zinc blende ZnO with Na on 4.17% of the cation sites and B on 4.17% of the cation sites, stress-free, one quasi-random Zn44Na2B2O48 cell / r²SCAN (remark: the same calculation in HSE06 missed its lab check) / calculated bandgap (counting any defect levels): 0.99 eV
Sc-doped polar orthorhombic HfO2 (Pca2₁) with Sc on 12.5% of cation sites and charge-compensating vacancies on 3.12% of O sites, (001) epitaxial film, 0% biaxial strain, alloy modeled by one Hf28Sc4O62 SQS, polarization reversal of 32 formula units along the lowest path found without constraints / HSE06 on r2SCAN+rVV10 geometries / calculated bandgap (at the transition state): 5.23 eV
monoclinic Hf0.5Zr0.5O2 (P21/c) alloyed with Mg and W at 6.25% and 6.25% of the metal sites, respectively, stress-free, Hf14Zr14Mg2W2O64 SQS supercell, one configuration / HSE06 (remark: not checked against measurements) / calculated bandgap (counting any defect levels): 3.99 eV
t-Hf0.5Zr0.5O2 (space group P42/nmc) with 6.25% of the anion sites occupied by Se, stress-free, Hf16Zr16O60Se4 SQS supercell, one configuration / r²SCAN (remark: not checked against measurements; the tetragonal cell is distorted, and is tetragonal only on average) / calculated bandgap (counting any defect levels): 2.21 eV
Mg and Zr co-doped wurtzite Al0.75Sc0.25N (4.17% and 4.17% of cation sites, respectively), zero pressure, single Al32Sc12Zr2Mg2N48 SQS realization, lowest switching path found with all atoms free to move independently, 48 f.u. / HSE06 on r2SCAN+rVV10 geometries / calculated bandgap (at the transition state): 3.95 eV
antipolar orthorhombic (Pbca) HfO2 with Ca on 3.12% of the cation sites and Nb on 6.25% of the cation sites, stress-free, one quasi-random Hf29Nb2CaO64 cell / PBEsol (remark: not checked against measurements) / calculated bandgap (counting any defect levels): 3.16 eV
O-deficient orthorhombic Pca2_1 Hf0.5Zr0.5O2 with uncompensated vacancies on 1.56% of the O sites, ε = +2% (biaxial), (111) film, Hf16Zr16O63 SQS supercell, uniform P reversal, oxygen moving across the cation planes via a Pbcm structure / HSE06 on r2SCAN+rVV10 geometries / calculated bandgap (at the transition state): 2.68 eV
polar orthorhombic (Pca21) Hf0.75Zr0.25O2 with Ga on 6.25% of the cation sites and compensating vacancies on 1.56% of the O sites, stress-free, one quasi-random Hf23Zr7Ga2O63 cell, lowest unconstrained path found for polarization reversal in 32 formula units / HSE06 on r2SCAN+rVV10 geometries (remark: the saddle is unconfirmed) / calculated bandgap (at the transition state): 5.44 eV
single quintuple layer of AlInSe3 in the α-In2Se3 type with Se-Al-Se-In-Se atomic sheets from the bottom, polar form: fourfold metal down, structure: reversed, fourfold metal up, lattice of the polar form / HSE06 on r2SCAN+rVV10 geometries (remark: not checked against measurements) / calculated bandgap: 2.18 eV
Al-doped antipolar orthorhombic Pbca Hf0.75Zr0.25O2 with 12.5% Al on the cation sites and 3.12% charge-compensating O vacancies on the O sites, stress-free, Hf21Zr7Al4O62 SQS supercell, one configuration / HSE06 on r2SCAN+rVV10 geometries (remark: not checked against measurements) / calculated bandgap (counting any defect levels): 5.55 eV
SrZrO3 (perovskite) with vacancy concentrations of 1/8 V_Sr and 1/8 V_O per formula unit, most stable configuration found, stress-free, Pm symmetry / HSE06 on r2SCAN+rVV10 geometries (remark: not checked against measurements) / calculated bandgap: 4.46 eV
SrTiO3 in the perovskite structure with 4 Ca and 4 Hf substituting for Sr and Ti, respectively, per 8 f.u., single stress-free SQS cell, P1 / DD-PBE0 on r2SCAN+rVV10 geometries (remark: not checked against measurements) / calculated bandgap: 4.47 eV
antipolar orthorhombic (Pbca) HfO2 with Ce on 12.5% of the cation sites, clamped to the polar phase's (001) plane at -2% biaxial strain, in its own lowest orientation, one quasi-random Hf28Ce4O64 cell / HSE06 on r2SCAN+rVV10 geometries (remark: not checked against measurements) / calculated bandgap (counting any defect levels): 4.01 eV
Gd-doped Pbcn HfO2 (6.25 cat.% Gd) with compensating O vacancies on 1.56% of O sites, Hf30Gd2O63 SQS supercell, one configuration, matched to the polar phase's (111) plane at +2% biaxial strain, own lowest-energy orientation / HSE06 on r2SCAN+rVV10 geometries (remark: not checked against measurements; 4f levels left out) / calculated bandgap (counting any defect levels): 5.11 eV
bilayer of GaSe-type GaInSe2 (Se-In-Ga-Se from the bottom) on ZrSe2 in AbC AbbA stacking, registry given bottom first, anions in caps, strained to a shared lattice constant a / optB86b-vdW (remark: not checked against measurements) / calculated bandgap: 0.58 eV
K-doped polar orthorhombic HfO2 (Pca2₁) with K on 6.25% of cation sites and charge-compensating vacancies on 4.69% of O sites, stress-free, Hf30K2O61 SQS supercell, one configuration / HSE06 on r2SCAN+rVV10 geometries (remark: not checked against measurements; the polar phase is strongly distorted) / calculated bandgap (counting any defect levels): 5.53 eV
MoSe2 multilayer (5 layers, AbA/BcB/AbA/BcB/CaC stacking, bottom to top), site order: bottom to top, uppercase = anion / LDA (remark: not checked against measurements) / calculated bandgap: 0.81 eV
single sheet of InTe in the GaSe structure type on a polar single sheet of Ga2Se3 in the α-In2Se3 structure type, √3×√3 on 2×2 cells, rotated by 30°, the polar layer strained to fit, the polar layer's dipole towards GaSe-type InTe, which lies on its fourfold side / rev-vdW-DF2 (remark: not checked against measurements) / calculated bandgap: 0.66 eV
GaN:P (wurtzite, 4.17% of anion sites substituted), Ga48P2N46 cell at zero stress, most favorable ferroelectric switching path found without constraints in 48 formula units / HSE06 on r2SCAN+rVV10 geometries / calculated bandgap (at the transition state): 2.50 eV
antipolar o-ZrO2 (Pbca) containing 12.5% Y and 6.25% Ge on a cation basis plus compensating V_O on 3.12% of the O sublattice, stress-free, Zr26Y4Ge2O62 SQS supercell, one configuration / HSE06 on r2SCAN+rVV10 geometries (remark: not checked against measurements) / calculated bandgap (counting any defect levels): 5.20 eV
polar orthorhombic (Pca21) ZrO2 with N on 3.12% of the anion sites and compensating vacancies on 1.56% of the O sites, clamped to the polar phase's (001) plane at 0% biaxial strain, in its own lowest orientation, Zr32O61N2 cell / PBEsol (remark: not checked against measurements) / calculated bandgap (counting any defect levels): 3.30 eV
monoclinic HfO2 (P21/c) alloyed with La and V at 6.25% and 6.25% of the metal sites, respectively, stress-free, Hf28La2V2O64 SQS supercell, one configuration / r2SCAN+rVV10 (remark: not checked against measurements) / calculated bandgap (counting any defect levels): 2.20 eV